| compound | symmetry | functional | volume per atom [Å³ per atom] |
|---|---|---|---|
| Ge2C3 | C2/m | DFT-PBEsol | 10.7 |
| D03 Fe<sub>3</sub>Al | - | PET-OMat-S (machine-learned potential) | 11.7 |